r²SCAN predicts that InGa2N3 (P3m1, trigonal) (with the lattice vectors of InAl2N3) has a calculated band gap of 1.01 eV.

PBEsol+DMFT predicts that Ta2CrFe (Fm-3m, cubic) (+2% (001) biaxial strain) has a largest paramagnetic-state d-shell local moment at long times of 0.302 μB, a highest instantaneous on-site magnetic moment of the d electrons of 1.787 μB and a quasi-particle mass in units of the bare band mass of 1.331.

BEEF-vdW gives TiSeTe (P6_3mc, hexagonal) a V/N of 27.0 Å³/atom.

r²SCAN gives chalcopyrite MgSiSb2 a volumetric mass density of 4.056 g/cc, a mean distance to the closest neighbouring atom of 2.651 Å, a unit-cell edge length a of 6.390 Å, a cell length c of 11.87 Å and a Sb-site bond length averaged over the 2 nearest neighbours of 2.595 Å.

GGA-PBEsol gives Ge5SnN8 (R-3m) (remark: without LO-TO splitting) a maximum zone-center phonon frequency (no LO-TO splitting) of 801 cm^-1.

rMS-RPBEl gives RuPt3 (Pmmm) (remark: doubtful: it includes the strain energy of another functional's geometry) a formation energy from the elements of 0.00 eV atom⁻¹.

N12 predicts that Ru (-1.5% uniaxial strain parallel to [0001]) has a near-Fermi-level density of states (DOS, window half-width ≈ 0.2 eV) of 0.820 states/eV per atom, a mean magnitude of the group velocity on the Fermi surface of 6.372 10⁵ m/s and an axial stress under uniaxial loading (tensile positive) of -8.163 GPa.

HSE06 gives Sr2AuAl7 (P-4m2, tetragonal) (remark: doubtful: it includes the strain energy of another functional's geometry) a formation energy from the elements of -0.36 eV atom⁻¹.

r²SCAN gives SrCuO2 (Cmcm) (-2% biaxial strain in the (010) plane) an energy difference ΔE with respect to the unstrained lattice of 6.107 meV atom⁻¹ and a mean biaxial stress (tension positive) of -3.488 GPa.

GGA-PBEsol gives Ca4Pd4MgZn (C2/m, monoclinic) a formation energy from the elements of -0.65 eV atom⁻¹.

r²SCAN+rVV10 gives Cd3GeI8 (R-3m, rhombohedral) ((0001) in-plane biaxial strain of +1%, no out-of-plane cell relaxation) (remark: without LO-TO splitting) a maximum zone-center phonon frequency (no LO-TO splitting) of 150 cm^-1.

PET-OMat-S (machine-learned potential) gives MgCdSnS3 (P3m1) (+1% biaxial strain in the (11-20) plane, other dimensions held) (remark: without LO-TO splitting) a maximum zone-center phonon frequency (no LO-TO splitting) of 272 cm^-1.

HSEsol gives Ti2GaGe3 (Amm2, orthorhombic) (+0.8% (001) biaxial strain) a calculated band gap of 0.00 eV.

GGA-PBEsol predicts that HfTiSn4 (I422) (remark: doubtful: the cell and its end members may not have kept one structure) has an energy relative to the composition-weighted average of HfSn2 and TiSn2 in their I4/mcm forms of 8.674 meV atom⁻¹.

r²SCAN gives Mn2RhIn (F-43m) (remark: not the ground state; without LO-TO splitting) a maximum zone-center phonon frequency (no LO-TO splitting) of 232 cm^-1.

Measurements on CdS (phase not stated) find a band gap of 2.4 eV (bulk crystal). HSE06 gives CdS (P3_121, trigonal) (remark: doubtful: the cell's symmetry or starting geometry may have kept it from a lower structure) a calculated band gap of 1.61 eV.